First-principles data

F-transfer step from adsorbed CF₄ to the W(110) surface, CF₄* → CF₃* + F*
functional: rev-vdW-DF2
remark: not checked against measurements
reaction energy E_rxn, non-interacting separate adsorbates: -1.69 eV